r2SCAN-D4//ωB97X-D3(BJ) gives the reaction AlCl2(NSi2H6)(g) → AlCl(NSi2H6)(g) + Cl(g) (remark: not checked against measurements) a bond dissociation energy (BDE) at 0 K of 4.94 eV.

B2GP-PLYP-D3(BJ)//ωB97X-D3(BJ) predicts that the gas-phase dissociation Al(MeCp)Me → AlMe + MeCp (remark: not checked against measurements) has a bond dissociation energy (BDE) at 0 K of 1.95 eV.

PBE0-D3(BJ)//ωB97X-D3(BJ) gives the reaction TeCl2(g) → TeCl(g) + Cl(g) (remark: not checked against measurements) a bond dissociation energy (BDE) at 0 K of 2.56 eV.

B2GP-PLYP-D3(BJ)//ωB97X-D3(BJ) gives the reaction V(SH)3(g) → V(SH)2(g) + SH(g) (remark: not checked against measurements) a bond dissociation energy (BDE) at 0 K of 2.88 eV.

CCSD(T)//ωB97X-D3(BJ) gives the gas-phase dissociation ZrMeF → ZrMe + F (remark: not checked against measurements; a ground state's spin is unsure; spin-contaminated) a bond dissociation energy (BDE) at 0 K of 6.62 eV.

r2SCAN-D4//ωB97X-D3(BJ) gives the reaction Rh(CO)3(g) → Rh(CO)2(g) + CO(g) (remark: not checked against measurements) a bond dissociation energy (BDE) at 0 K of 1.59 eV.

B2GP-PLYP-D3(BJ)//ωB97X-D3(BJ) gives the reaction GaHCl(g) → GaH(g) + Cl(g) (remark: not checked against measurements) a bond dissociation energy (BDE) at 0 K of 2.93 eV.

ωB97M-V//ωB97X-D3(BJ) gives the gas-phase dissociation GaH2(SMe) → GaH(SMe) + H (remark: not checked against measurements) a bond dissociation energy (BDE) at 0 K of 3.37 eV.

PBE0-D3(BJ)//ωB97X-D3(BJ) gives the reaction GaF(OH)(g) → Ga(OH)(g) + F(g) (remark: not checked against measurements) a bond dissociation energy (BDE) at 0 K of 3.18 eV.

PBE0-D3(BJ)//ωB97X-D3(BJ) predicts that the gas-phase dissociation Ni(CO)2(SMe2) → Ni(CO)2 + Me2S (remark: not checked against measurements) has a bond dissociation energy (BDE) at 0 K of 1.17 eV.

PBE0-D3(BJ)//ωB97X-D3(BJ) gives the reaction HfCl3(OAc)(g) → HfCl2(OAc)(g) + Cl(g) (remark: not checked against measurements) a bond dissociation energy (BDE) at 0 K of 5.15 eV.

B2GP-PLYP-D3(BJ)//ωB97X-D3(BJ) predicts that the gas-phase dissociation Mo(NtBu)2H → Mo(NtBu)H + NtBu (remark: not checked against measurements; the double hybrid and the other functionals disagree) has a bond dissociation energy (BDE) at 0 K of 5.40 eV.